{"compound": "tetragonal ordered Hf0.5Zr0.5GeO4", "space_group": "I-4", "system": "ε_biax = +3% in the (100) plane, all other strains zero", "method": "PBE", "hole conductivity effective mass (directional harmonic mean) [mₑ]": 1.429, "energy relative to the unstrained structure [meV atom⁻¹]": 24.26, "⟨σ_∥⟩ (tension positive) [GPa]": 11.68}
{"compound": "rhombohedral ZnTiCSe", "space_group": "R3m", "method": "r2SCAN", "hole conductivity effective mass (directional harmonic mean) [mₑ]": 0.822}